DFT results

Within WC, PdPtCu2 (P4/mmm) (remark: doubtful: it includes the strain energy of another functional's geometry) is found to have an energy of mixing from PdCu and PtCu in the Pm-3m structure of -10.69 meV/atom.
PdPt3Cu4 (Im-3m) was studied in HSE06 hybrid DFT (remark: doubtful: it includes the strain energy of another functional's geometry), where its energy of mixing from PdCu and PtCu in the Pm-3m structure equals -4.807 meV/atom.